hexagonal GaN, Os dopant on a Ga site, charge 0, spin 1/2, about Cs symmetry, nucleus: Ga with 4 N at 1.93 to 1.95 Å, 3.13 Å from the atom with the most spin, mean of 2 alike by PBEsol on HSE06 geometries (remark: the isotropic part lacks core polarization) -> isotropic ⁶⁹Ga hyperfine coupling a -18.8 MHz, axial ⁶⁹Ga hyperfine coupling b (A∥ = a + 2b) 3.21 MHz
β-Ga2O3 in C2/m, Hf dopant on a Ga site paired with a Mg dopant on a Ga site, charge +1, spin 1/2, on the Ga site with 6 O at a mean 2.00 Å and the Ga site with 6 O at a mean 2.00 Å, about C1 symmetry, nucleus: Ga with 6 O at 1.93 to 2.09 Å, 2.09 Å from the atom with the most spin by DD-PBE0 on HSE06 geometries (remark: the isotropic part lacks core polarization) -> isotropic ⁶⁹Ga hyperfine coupling a -40.7 MHz, axial ⁶⁹Ga hyperfine coupling b (A∥ = a + 2b) -0.34 MHz